First-principles data

pristine Mo(110), surface Mo atom (bonded to 10 Mo, and to C and O of the adsorbate; 0.1 Å above the adsorbate-free surface's top heavy atom) beside intact adsorbed acetone, coverage 0.89 × 10¹⁴ cm⁻² / PBEsol ΔSCF on r2SCAN+rVV10 geometries / binding energy of the Mo 3d5/2 photoemission line (zero at the Fermi level, calibrated using one measured line) 227.81 eV / Mo 3d5/2 relative binding energy (substrate line set to zero) -0.09 eV